DFT results

When the fluorine-on-oxygen substitutional defect in InGaZnO4 (amorphous) (charge -1, as a fluoride ion, with two electrons trapped near it, with F bonded to Ga at 1.82 Å) is calculated with r2SCAN (remark: a learned potential made the glass), the highest harmonic LVM wavenumber of the defect in a rigid host is 477 cm⁻¹ and the q_Bader of that F is -0.79 e.
We ran transition-state theory on ωB97M-V//r²SCAN+rVV10 on the reaction O-[C6H15Si]* + Ru(EtCp)2 → O-Ru(EtCp)* + [C6H15Si]EtCp (Ru(EtCp)2 = bis(ethylcyclopentadienyl)ruthenium) at a full inhibitor layer of butyl(dimethylamino)dimethylsilane (bound by SiMe2(nBu)(NMe2) + H* → SiC6H15* + C2H7N; 2.1 per nm²) on a-SiO2 with a surface OH coverage of 4.1 per nm² (cell footprint 1.45 nm², gas pressure set to 10 Pa) (remark: not checked against measurements; from a constrained structure, not a true saddle; one patch of a glass that a learned potential made; the slab has a lower form; with estimated vibrations) and found that its log10 of the forward rate constant from the adsorbed state (s⁻¹) at 250 °C is -32.2.